Calculated properties

At the HSE06 level, TiTaC in R3m shows a DOS within ~0.4 eV of EF of 0.440 states/eV per atom.
According to HSE06, Fe5PtPd3Ni in P4mm has a total magnetic moment per atom of 1.8 μ_B/atom.
According to SevenNet-0 (machine-learned potential), Cu2Sb3 in R-3c (remark: without LO-TO splitting) has a highest Γ-point phonon frequency of 185 cm⁻¹.
At the r²SCAN+rVV10 level, Cd substituting for Fe in FeSO4F in C2/c (1 in 4) (remark: not the ground state) shows a total magnetization of the cell of 14 μ_B and a max. atomic spin moment ms of 4.044 μ_B.
According to r²SCAN+D4, neutral antisite In on the P sublattice (InP) (site 4 of 7) in rhombohedral InGa6P7 in #160 (42 atoms per supercell) (remark: doubtful: the moment doesn't fit the electron count, so bands are partly filled on this k-mesh) has a total magnetization of the cell of 1.556 μ_B and a max. atomic spin moment ms of 0.178 μ_B.
According to PBEsol, the (0 0 1) surface of monoclinic Nb2V2C3 in #12 (t_film = 10.0 Å) has a γ_surf of 2.5 J/m^2.
According to r²SCAN+D4, a substitutional Cs impurity at the Sr site (CsSr) (site 2 of 2) in rhombohedral Sr3Bi2S4Te2 in #166 (1/9 substitution) (remark: doubtful: the moment doesn't fit the electron count, so bands are partly filled on this k-mesh) has a total magnetization of the cell of 0.791 μ_B and a max. atomic spin moment ms of 0.284 μ_B.
At the PET-OMat-S (machine-learned potential) level, hexagonal MgHf4InN2 in #187 (remark: without LO-TO splitting) shows a highest Γ-point phonon frequency of 515 cm⁻¹.
According to r2SCAN, the (1 0 0) surface of inverse trirutile WV2O6 (t_film = 7.0 Å) (remark: doubtful: the cells may be in different spin or electronic states, so their differences needn't come from the stated change) has a γ_surf of 1.2 J/m^2.
According to PBEsol, a thin (111)-oriented layer of Ag3ZnIn8 (thickness ≈ 11 Å, Al substituted for the outermost In) has a mean nearest-neighbour (NN) spacing of 2.762 Å, a thickness d from the bottommost to the topmost atom of 8.498 Å and a minimum distance d_min from a substitution site to any atom in the rest of the slab of 2.682 Å.
According to r²SCAN+D3(BJ)-ATM, tetragonal Sr2ScO3F in #129 (remark: doubtful: it includes the strain energy of another functional's geometry) has a ΔEf of -3.6 eV per atom.
According to r2SCAN, a neutral interstitial H atom (H(i)) in tetragonal Pd12Au3Sb in #123 (supercell size: 32 atoms, reference: pure elements) has a ΔEf of -0.1 eV.
At the HISS level, a neutral Cr self-interstitial (Cr(i)) in orthorhombic CrAlSe3 in #36 (30 atoms per supercell) shows a calculated energy gap between occupied and unoccupied states of 0.610 eV, a total magnetization of the cell of 24 μ_B and a max. atomic spin moment ms of 3.753 μ_B.
According to PET-MAD-S 1.6+D3(BJ) (machine-learned potential), a nanosheet of orthorhombic ZrSnSe4 in #36 (3L) has a cleavage energy of 0.3 J/m^2.
According to WC, the (110) surface of TaRu2In in Fm-3m (6.7 Å film) has a work function of 4.5 eV.
According to r2SCAN, the (1 0 0) surface of monoclinic Tc2P3 in #12 (t_film = 15.3 Å) has a γ_surf of 1.3 J/m^2.